Ag2In3 (space group P-3m1) by PBEsol => electronic DOS in a window of about ±0.2 eV centered on the Fermi energy 0.408 states/eV per atom